isolated Cu adatom on Ta(110); r2SCAN+rVV10; distance to the nearest Ta atom (at its lowest site): 2.56 Å; height above the clean surface's outermost atom (at its lowest site): 1.89 Å; Bader charge (at its lowest site): -0.45 e; magnitude of its Hirshfeld spin moment (at its lowest site): 0.00 μB
single N atom adsorbed on the bare Ta-terminated θ-TaN(0001) surface; rev-vdW-DF2; distance to the nearest Ta atom (at the easiest hop's saddle): 1.93 Å; height above the clean surface's outermost atom (at the easiest hop's saddle): 1.06 Å; Bader charge (at the easiest hop's saddle): -1.47 e; magnitude of its Hirshfeld spin moment (at the easiest hop's saddle): 0.00 μB